{"formula": "indium zinc oxide (amorphous, 1 In per 2 Zn)", "case": "In atom (bonded to 6 O; 3.90 Å from the defect) at interstitial H (charge -1; as H on metal; nearest metals Zn at 1.6 Å, In at 1.9 Å, Zn at 2.1 Å, Zn at 2.6 Å and Zn at 3.2 Å)", "xc": "r²SCAN", "remark": "not checked against measurements; a learned potential made the glass; usually not the lowest form at this charge; without the cell's charged background, about 0.2 eV higher per unit of positive charge; with the core hole its sign may differ", "ΔEB(In 1s, initial state) with respect to the pristine-film In average [eV]": -0.10, "initial-state In 1s core-level binding energy shift relative to the same atom in the defect-free structure [eV]": -0.07}
{"formula": "amorphous In-Ga oxide (In:Ga = 3:1)", "case": "In atom (bonded to 6 O; 3.90 Å from the defect) at an O vacancy holding one H (charge +1; as H on metal; the missing O was bonded to 3 In and 1 Ga; nearest metals In at 2.1 Å, Ga at 2.2 Å, In at 2.2 Å, In at 2.5 Å and In at 3.4 Å)", "xc": "r²SCAN", "remark": "not checked against measurements; a learned potential made the glass; without the cell's charged background, about 0.2 eV higher per unit of positive charge; with the core hole its sign may differ", "ΔEB(In 1s, initial state) with respect to the pristine-film In average [eV]": 0.09, "initial-state In 1s core-level binding energy shift relative to the same atom in the defect-free structure [eV]": 0.04}
{"formula": "amorphous 2:1:3 indium-gallium-zinc oxide", "case": "In atom (bonded to 5 O and 1 H; to 5 O without the defect; 1.93 Å from the defect) at interstitial H (charge -1; as H on metal; nearest metals Ga at 1.6 Å, In at 1.9 Å, Zn at 2.7 Å, Zn at 3.0 Å and Ga at 3.2 Å)", "xc": "r²SCAN", "remark": "not checked against measurements; a learned potential made the glass; usually not the lowest form at this charge; without the cell's charged background, about 0.2 eV higher per unit of positive charge; with the core hole its sign may differ", "ΔEB(In 1s, initial state) with respect to the pristine-film In average [eV]": -0.47, "initial-state In 1s core-level binding energy shift relative to the same atom in the defect-free structure [eV]": -0.24}
{"formula": "amorphous In-Ga-Zn oxide (In:Ga:Zn = 1:4:1)", "case": "In atom (bonded to 5 O; 3.67 Å from the defect) at an O vacancy holding one H (charge +1; as H on metal; the missing O was bonded to 3 Ga; nearest metals Ga at 1.8 Å, Ga at 2.0 Å, Ga at 2.5 Å, Ga at 3.4 Å and In at 3.6 Å)", "xc": "r²SCAN", "remark": "not checked against measurements; a learned potential made the glass; without the cell's charged background, about 0.2 eV higher per unit of positive charge; with the core hole its sign may differ", "ΔEB(In 1s, initial state) with respect to the pristine-film In average [eV]": 0.10, "initial-state In 1s core-level binding energy shift relative to the same atom in the defect-free structure [eV]": 0.06}